Al-site Ru in the Σ5 (210)/[001] symmetric tilt GB of NiAl with the CsCl structure, solute coverage 2.73 atoms/nm² | LAK + Landauer transport (remark: the same calculation in r2SCAN missed its lab check on pure metals' clean boundaries; may not be converged) | specific resistance added to the clean boundary's: 0.181 fΩ m² | specific resistance: 1.03 fΩ m² | mean electron reflection probability: 51.1 % | Landauer conductance per area: 0.4949 ×10¹⁵ S/m²